Calculated properties

Formula & Space group & Case & Functional & Result \\
\hline
BiSc2RuO8 & Cmmm & 99Ru Mössbauer spectrum & r2SCAN meta-GGA & Ru Mössbauer isomer shift with respect to ruthenium metal 0.13 mm/s; ruthenium nuclear quadrupole coupling e²Qq -1.34 mm/s; V_zz(Ru) -17.3 ×10²¹ V/m²; quadrupole asymmetry parameter for ruthenium 0.23 \\
C24H22CuN4O10S2 & P-1 & - & r²SCAN+rVV10 & V_zz(Cu) -15.0 ×10²¹ V/m²; quadrupole asymmetry parameter for copper 0.29; Cu quadrupolar coupling constant C_Q (absolute value) 80.0 MHz; highest Cu NQR frequency 40.6 MHz; V_zz(S) 0.35 ×10²¹ V/m²; quadrupole asymmetry parameter for sulfur 0.21 \\
Ti4NbN4 & I4/m & - & r2SCAN meta-GGA & ε_2^inter(0.5 eV) 62; ε_2^inter(0.75 eV) 51; ε_2^inter(1 eV) 41; ε_2^inter(1.25 eV) 34; ε_2^inter(1.5 eV) 29; ε_2^inter(2 eV) 26 \\
C16H8BrClF3NO & P-1 & - & r²SCAN+rVV10 & electron effective mass in a direction tilted 9 degrees from the c axis 6.2 m0; conduction-band effective mass 13° off the ac-plane normal 11 m0; electron effective mass along a direction 16° from [100] 43 m0 \\
Mg2Ir2Si & Immm & - & r2SCAN meta-GGA & mean atomic volume 16.6 Å³/atom \\
BaCu3Zn2 & Cmcm & - & r2SCAN meta-GGA & bulk modulus B_0 67 GPa \\
C11H18O3 & P21 & - & r²SCAN+rVV10 & theoretical E_g 4.66 eV \\
C10H5F4MnO2 & P-1 & - & r²SCAN+rVV10 & rate of change of the band gap with pressure 0.7 meV/GPa; theoretical hydrostatic deformation potential of the gap (dE_g/dlnV) -0.01 eV; theoretical dE_g^dir/d ln V -0.04 eV; bulk modulus −V(∂P/∂V) 12.5 GPa \\
CsRbPdCl4 & Pmmm & - & r²SCAN+rVV10 & 3p orbital population per Cl atom (occupied states) 5.6; centre of gravity of the occupied Cl 3p states with respect to the top of the valence band -2.10 eV \\
LaPd & Cmcm & - & r2SCAN meta-GGA & unscreened plasma frequency 4.74 eV; v_F,rms 5.60 ×10⁵ m/s; ρλ 12.6 ×10⁻¹⁶ Ω m²; minimum unscreened plasma frequency 3.97 eV; highest plasma frequency ω_p in any direction 5.41 eV; product of bulk resistivity and mean free path (ρ_0λ) along the optimal axis 9.51 ×10⁻¹⁶ Ω m² \\
Ca3(PO4)2 (TCP) & R-3m & - & r2SCAN meta-GGA & Pugh ratio (K/G) 2.30; longitudinal wave velocity 7.17 km/s; transverse sound velocity 3.76 km/s; Debye-averaged speed of sound 4.21 km/s; θ_D 557 K; κ_ph,min 1.6 W/m-K \\
LiTiF5 & Immm & - & r²SCAN shifted to the HSE06 gap & n(0) 1.53; electronic dielectric constant 2.34; refractive index at 589 nm 1.55; birefringence Δn at long wavelengths 0.113; birefringence value (Δn) at λ = 589 nm 0.122; Abbe value 44 \\